orthorhombic GaIn5P3Sb3 [#25]
functional: SevenNet-l3i5 (machine-learned potential)
shear modulus (Hill average): 21.19 GPa
Young's modulus (Hill average): 54.86 GPa
Poisson's ratio (Hill average): 0.294
Vickers hardness (empirical estimate): 3.200 GPa
longitudinal speed of sound in a polycrystal: 3.792 km/s
transverse speed of sound in a polycrystal: 2.048 km/s

trigonal U2SbN2 [#164]
functional: r2SCAN
remark: doubtful
shear modulus (Hill average): 59.72 GPa
Young's modulus (Hill average): 150.1 GPa
elastic constant C11: 183.1 GPa
elastic constant C12: 86.97 GPa
elastic constant C13: 60.12 GPa
elastic constant C33: 153.7 GPa

rhombohedral GaLaBi2O6 [#146]
functional: MACE-MPA-0+D3(BJ) (machine-learned potential)
shear modulus (Hill average): 13.91 GPa
Young's modulus (Hill average): 39.78 GPa
elastic constant C11: 152.0 GPa
elastic constant C12: 131.3 GPa
elastic constant C13: 58.14 GPa
elastic constant C33: 107.4 GPa

RbRuF6 [R-3m]
functional: PBEsol
shear modulus (Hill average): 7.75 GPa
Young's modulus (Hill average): 20.15 GPa
elastic constant C11: 31.85 GPa
elastic constant C12: 13.47 GPa
elastic constant C13: 7.08 GPa
elastic constant C33: 32.29 GPa